First-principles data

| Formula | Space group | Functional | Strongest infrared line [cm-1] | Strongest infrared line's intensity [km/mol] | Total infrared intensity [km/mol] | Highest polar longitudinal frequency [cm-1] |
|---|---|---|---|---|---|---|
| NaSCN | Pnma, #62 | DFT-r2SCAN | 2112 | 521 | 1112 | 2139 |
| Ca2NCl | R-3m | DFT-r2SCAN | 318 | 2006 | 2761 | 519 |
| AgRuF5 | C2/c, #15 | r2SCAN and HSE06 | 598 | 610 | 1907 | 676 |
| Na2SnTeO6 | P-31c, #163 | DFT-r2SCAN | 519 | 2509 | 4926 | 692 |
| LaTa3O9 | Pnma | DFT-r2SCAN | 578 | 3072 | 20231 | 906 |
| HoOCl | P4/nmm, #129 | DFT-r2SCAN | 377 | 1050 | 1624 | 587 |
| MgB4 | Pnma, #62 | DFT-r2SCAN | 137 | 401 | 1466 | 1135 |
| CuAlS2 | P-4m2, #115 | DFT-r2SCAN | 420 | 790 | 1321 | 503 |
| Ni2PtF8 | C2/m | r2SCAN+U and HSE06 | 557 | 638 | 2494 | 654 |
| BaTeF6 | Fdd2, #43 | DFT-r2SCAN | 467 | 319 | 2138 | 620 |
| CaCr2O7 | P21, #4 | DFT-r2SCAN | 824 | 1760 | 5990 | 1077 |
| catamarcaite Cu6GeWS8 | - | DFT-r2SCAN | 345 | 626 | 1500 | 441 |